| Crystal | Symmetry | System | Theory | Remark | Result | lab value |
|---|---|---|---|---|---|---|
| C54 TiSi2 | - | (001) face, 12.7 Å film | AM05 | - | N(E) within ~0.2 eV of EF 0.555 states/eV per atom | - |
| Ti3Ta3Al2C4 | P3m1 | Ag substituting for Ti (site 3 of 3), 16.7% Ag | r²SCAN+D3(BJ)-ATM | - | N(E) within ~0.4 eV of EF 0.327 states/eV per atom | - |
| CoNi3Si8 (cobalt nickel silicide) | No. 65 | neutral vacancy on the Si sublattice (next to 2 Co, 2 Ni and 6 Si), 24-atom cell | WC | - | N(E) within ~0.4 eV of EF 0.265 states/eV per atom | - |
| HAlO2 | - | neutral vacancy on the O sublattice (3-fold site) in a sheet, 32-atom cell | PBEsol | doubtful | IP 5.97 eV | - |
| GaInAl2Te2Se2 | No. 5 | - | PBEsol | doubtful: the cell and its end members may not have kept one structure | excess enthalpy over a mechanical mixture of C2 In3GaTe2Se2 and C2 Al3GaTe2Se2 -54.69 meV/atom | - |
| B11 AgZr | - | (100) face, 3.4 Å film | PBEsol | - | electron work function 3.58 eV | - |
| SiC | P-6m2 | sheet, 3 layers | r²SCAN+rVV10 | - | cleavage energy 0.46 J m⁻² | - |
| C11b NbSi2 | - | (001) face, 16.3 Å film | PBEsol | - | electron work function 4.37 eV | NbSi2 (P6222): work function 4.18 eV (298 K) |